1. In₇Te in Fm3̄m, under uniaxial strain of -1.5% in the [110] direction: PBEsol (remark: doubtful: the k-mesh, or the interpolation on it, may be too coarse) density of electronic states g(E) within roughly 0.2 eV on either side of the Fermi level 0.383 states/eV per atom, strain energy per atom 0.670 meV per atom, uniaxial stress (+ tensile, − compressive) -0.587 GPa
2. CuAg₂NiO₄ in P2/m, under biaxial strain of +1% in the (001) plane, other dimensions fixed: PBEsol density of electronic states g(E) within roughly 0.2 eV on either side of the Fermi level 0.552 states/eV per atom, electron spin polarization in an energy window around E_F -19.97 %, largest single-site spin moment (m_max) 0.451 Bohr magnetons
3. Ge3Si3C2 in Pmm2, -3.6% uniaxial strain along [001], other dimensions held: PBEsol density of electronic states g(E) within roughly 0.2 eV on either side of the Fermi level 0.054 states/eV per atom, strain energy per atom 13.10 meV per atom, uniaxial stress (+ tensile, − compressive) -7.435 GPa
4. Al₅Pt₂Ti in I4/mmm, under uniaxial strain of -1.2% in the [100] direction: LDA density of electronic states g(E) within roughly 0.2 eV on either side of the Fermi level 0.310 states/eV per atom
5. La₄AsP₂Se in P2/m: PBEsol density of electronic states g(E) within roughly 0.2 eV on either side of the Fermi level 0.280 states/eV per atom
6. Sn₇Au₂Ca in I4/mmm, under uniaxial strain of +1.5% in the [001] direction: r2SCAN+SOC density of electronic states g(E) within roughly 0.2 eV on either side of the Fermi level 0.410 states/eV per atom
7. AlPd₂Pt in Fmmm, under uniaxial strain of +1% in the [100] direction: r2SCAN-L density of electronic states g(E) within roughly 0.2 eV on either side of the Fermi level 0.548 states/eV per atom
8. InVHf₂ in P4/mmm, ε_biax = +0.5% in the (001) plane: LDA density of electronic states g(E) within roughly 0.2 eV on either side of the Fermi level 1.110 states/eV per atom, average electron speed at the Fermi level 2.717 10⁵ m/s
9. IrCo2RuSi4 in Pmmm, at 15 GPa: optB88-vdW density of electronic states g(E) within roughly 0.2 eV on either side of the Fermi level 0.429 states/eV per atom
10. GaPbBi2 in Fm-3m: HSE06 (remark: doubtful) density of electronic states g(E) within roughly 0.2 eV on either side of the Fermi level 0.559 states/eV per atom, average electron speed at the Fermi level 10.82 10⁵ m/s
11. TiCr₂Te₂Se₂ in Cm: r2SCAN density of electronic states g(E) within roughly 0.2 eV on either side of the Fermi level 0.295 states/eV per atom, electron spin polarization in an energy window around E_F 50.51 %, largest single-site spin moment (m_max) 3.219 Bohr magnetons
12. BiGaS₄ in Cmmm: r2SCAN density of electronic states g(E) within roughly 0.2 eV on either side of the Fermi level 0.595 states/eV per atom